Computed values

RPBE on r2SCAN geometries run on NbC (#225), Sn substituting for Nb (Sn_Nb) (remark: not checked against measurements; the ideal crystal is unstable in this method) finished: solution energy of Sn relative to bulk Sn and bulk Nb = 5.38 eV
PBEsol on r2SCAN geometries run on TiSi (#62), Cd substituting for Ti (Cd_Ti) (remark: not checked against measurements) finished: solution energy of Cd relative to bulk Cd and bulk Ti = 3.80 eV
RPBE on rescaled r2SCAN geometries run on TiAlN2 (I41/amd), C trapped at a vacancy of N, C next to 3 Al and 3 Ti, including the vacancy's formation, C taken from diamond, removed N referred to the pure element (remark: not checked against measurements) finished: energy of solution ΔE_sol (ZPE not included) = 1.55 eV
HSE06 on r2SCAN geometries run on interstitial Ni in low-density vitreous SiO2, q = 0, ensemble mean over amorphous models, lowest-energy site in each (remark: not checked against measurements; the glass is a bond-switching model) finished: formation energy with μ_Ni set to the energy of an isolated Ni atom = -0.68 eV
RPBE on rescaled r2SCAN geometries run on TiC (#225), V_Ti–Cl complex, Cl at Ti vacancy, 5 Ti and 6 C neighbours, host C displaced off lattice sites, vacancy formation included, Cl from HCl releasing H2, elemental Ti reference (remark: not checked against measurements) finished: energy of solution ΔE_sol (ZPE not included) = 6.49 eV, ZPE-corrected solution energy (ZPE from r2SCAN) = 6.51 eV
RPBE on r2SCAN geometries run on Pd2Si (#189), Sb substituting for Si (Sb_Si), energetically preferred site among the inequivalent ones (remark: not checked against measurements) finished: solution energy of Sb relative to bulk Sb and bulk Si = 0.76 eV
RPBE on r2SCAN geometries run on WSi2 (I4/mmm), interstitial Fe (remark: not checked against measurements; may not be converged with the cell's size) finished: dissolution energy of Fe, referenced to bulk Fe = 3.12 eV
RPBE on r2SCAN geometries run on Ru (#194), substitutional K (K_Ru) (remark: not checked against measurements) finished: dissolution energy of K, referenced to bulk K = 6.69 eV
r²SCAN run on Al3Ni2 (#164), Cr substituting for Al (Cr_Al), energetically preferred site among the inequivalent ones (remark: not checked against measurements) finished: solution energy of Cr relative to bulk Cr and bulk Al = 1.88 eV
r²SCAN run on OsAl (Pm-3m), Re on Al's site (remark: not checked against measurements) finished: solution energy of Re relative to bulk Re and bulk Al = 0.83 eV
optB86b-vdW on r2SCAN geometries run on W (#223), substitutional Ge (Ge_W), energetically preferred site among the inequivalent ones (remark: not checked against measurements) finished: dissolution energy of Ge, referenced to bulk Ge = 0.84 eV
r²SCAN run on Hf (#194), Ir in an interstitial position (Ir_i) (remark: not checked against measurements) finished: dissolution energy of Ir, referenced to bulk Ir = 0.96 eV
DD-PBE0 on r2SCAN geometries run on an extra Ti atom in hydrogenated amorphous silicon carbonitride (SiCN:H) with 21% H, charge +1, Fermi level at mid-gap, mean over cells' lowest sites (remark: not checked against measurements; the glass is a bond-switching model; the guest binds to a flaw of the glass in some cells) finished: formation energy with μ_Ti set to the energy of an isolated Ti atom = -5.99 eV
r2SCAN+rVV10 on rescaled r2SCAN geometries run on TaC (Fm-3m), interstitial P, most stable site, P takes a site of C and pushes that atom out, P next to 1 C, host C displaced off the lattice sites, P taken from P2 gas (remark: not checked against measurements; the small cell strains the interstitial, raising its energy) finished: energy of solution ΔE_sol (ZPE not included) = 6.06 eV, ZPE-corrected solution energy (ZPE from r2SCAN) = 6.11 eV
PBEsol on rescaled r2SCAN geometries run on CoSi (#198), V_Si–N complex, relative to the defect-free crystal, N adjacent to 3 Co, NH3 as N source and H2 as by-product, pure Si as reservoir for the removed Si (remark: not checked against measurements) finished: energy of solution ΔE_sol (ZPE not included) = 5.09 eV, ZPE-corrected solution energy (ZPE from r2SCAN) = 4.66 eV
PBEsol on r2SCAN geometries run on added W atom in a-HfO2, q = +6, EF = Eg/2 above the VBM, average of the lowest-energy sites of all cells (remark: not checked against measurements; a learned potential made the glass; this method may prefer other sites) finished: E_sol (ref. bulk W) = 1.52 eV, formation energy with μ_W set to the energy of an isolated W atom = -7.63 eV
PBEsol on r2SCAN geometries run on added Ni atom in a-Al3O3N, q = 0, ensemble mean over amorphous models, lowest-energy site in each (remark: not checked against measurements; a learned potential made the glass) finished: E_sol (ref. bulk Ni) = 1.97 eV, formation energy with μ_Ni set to the energy of an isolated Ni atom = -3.49 eV
r²SCAN run on IrO2 (#136), Si in an interstitial position (Si_i) (remark: not checked against measurements) finished: dissolution energy of Si, referenced to bulk Si = 0.33 eV
optB86b-vdW on r2SCAN geometries run on NbAl3 (I4/mmm), V on Nb's site (remark: not checked against measurements) finished: solution energy of V relative to bulk V and bulk Nb = 0.67 eV
r²SCAN run on CoSi2 (Fm-3m), H trapped at a vacancy of Co, H next to 2 Si, including the vacancy's formation, H taken from H2 gas, removed Co referred to the pure element (remark: not checked against measurements) finished: energy of solution ΔE_sol (ZPE not included) = 2.61 eV, E_sol (with ZPE) = 2.63 eV
optB86b-vdW on r2SCAN geometries run on Al2Au (#225), K substituting for Al (K_Al), chemical potentials bounded by the elemental phases or spontaneous vacancy formation, competing compounds not considered (remark: not checked against measurements; may not be converged with the cell's size) finished: dissolution energy of K from bulk K (Au-rich) = 2.33 eV, dissolution energy of K from bulk K (Al-rich) = 2.99 eV
r²SCAN run on added Ru atom in a-La2Hf2O7, q = +1, EF = Eg/2 above the VBM, average of the lowest-energy sites of all cells (remark: not checked against measurements; a learned potential made the glass; the glass settled further in some cells) finished: E_sol (ref. bulk Ru) = 2.64 eV, formation energy with μ_Ru set to the energy of an isolated Ru atom = -3.63 eV
RPBE on rescaled r2SCAN geometries run on Al2Pt (#225), O in an interstitial position (O_i), O at its most stable position, relative to O2 gas (remark: not checked against measurements; the lowest interstitial has a host atom off its site, which may take a high barrier to reach; in the undisturbed crystal it would dissolve less, bind to vacancies more strongly and perhaps move faster) finished: energy of solution ΔE_sol (ZPE not included) = -1.73 eV, ZPE-corrected solution energy (ZPE from r2SCAN) = -1.71 eV
r²SCAN run on Mo3Si (#223), vanadium substituting for Si, chemical potentials bounded by the elemental phases or spontaneous vacancy formation, competing compounds not considered (remark: not checked against measurements) finished: dissolution energy of V from bulk V (Mo-rich) = 0.19 eV, dissolution energy of V from bulk V (Si-rich) = 1.51 eV